Simulation summary

compound & space group & system & theory & result & experimental value \\
\hline
BaSi6ON8 & Imm2 & - & DFT-HSE06 & cell volume per atom 11.9 Å3/atom & - \\
BaPd$_5$Ge$_3$ & No. 63 & - & DFT-r2SCAN & α²F-weighted log-average phonon energy from r2SCAN 11.6 meV; London magnetic penetration depth of the defect-free crystal from r2SCAN 73 nm; ξ$_0$ (clean limit, r2SCAN) 1777 nm; twice the first moment of the Eliashberg function α²F(ω) in r2SCAN 85 meV² & - \\
BiSb$_3$Te$_6$ & No. 160 & - & DFT-HSE06 & assured conduction-band density of states effective mass at the HSE06 level 0.42 m_0; minimum vertical separation between the two lowest conduction bands near the CBM (HSE06, up to 5 eV) 0.01 eV; HSE06 mean in-plane electron mass m*$_∥$ 0.12 m_0 & - \\
MgZn$_2$Te$_3$ & No. 44 & temperature: 900, bands: hse06, doping: 20 & Boltzmann transport with scattering in proportion to the density of states (r2SCAN's bands fitted to HSE06's, with spin-orbit coupling) & Seebeck coefficient α with DOS-proportional scattering at an n-type carrier density of 10²⁰ cm⁻³ and 900 K -4 uV/K; Seebeck coefficient at 900 K and a hole concentration of 10²⁰ cm⁻³ (scattering rate proportional to the DOS) 183 uV/K & - \\
ordered PdIn$_{0.5}$Ga$_{0.5}$ & No. 194 & (20-21) surface & DFT-r2SCAN & surface formation energy 1.27 J/m2 & - \\
dizinc titanate & No. 74 & - & DFT-HSE06 & calculated smallest direct gap 3.40 eV & Zn2TiO4 (cubic inverse spinel, Fd-3m): optical gap 3.56 eV (direct Tauc plot, phase assigned within multiphase powder, diffuse reflectance Tauc plot) \\
YTa7O19 & P-6c2 & (10-12) surface & DFT-r2SCAN & surface formation energy 1.28 J/m2 & - \\
Ca$_3$Bi$_4$ & No. 43 & (100) surface & DFT-r2SCAN & work function Φ 4.02 eV & - \\
Zr3ON & C2/m & no spin & r2SCAN+rVV10 & ρ 7.04 g cm⁻³; energy of cohesion 7.06 eV/atom; electronic DOS g(E$_F$) 0.465 per eV per atom & - \\
In$_7$Te$_{10}$ & No. 155 & - & DFT-HSE06 & minimum vertical separation between the two lowest conduction bands near the CBM (HSE06, up to 5 eV) 0.05 eV & - \\
InSiTe & No. 166 & - & r2SCAN+rVV10 & formation enthalpy -0.19 eV/atom & - \\
BaP4Te2 & Pnma & - & strained cells' stresses (r2SCAN+rVV10) & P-wave modulus M as provided to AMSET 64 GPa & - \\